According to Boltzmann equation in r2SCAN, BeSiO$_3$ (R-3c) (temperature: 300) has a r2SCAN BTE lattice thermal conductivity at 300 K, averaged over x, y and z of 17.09 W m⁻¹ K⁻¹, a minimum over directions of the r2SCAN lattice thermal conductivity (LTC) at 300 K of 15.7 W m⁻¹ K⁻¹, a κ$_L$,max/κ$_L$,min at 300 K (r2SCAN, BTE) of 1.28, a mean relative spectral width of the phonon modes at 300 K from Boltzmann transport theory at the r²SCAN level of 6.33 % and a ratio of coherence conductivity κ$_c$ to total lattice thermal conductivity κ$_L$ at 300 K (BTE with the r2SCAN functional) of 6.20 %.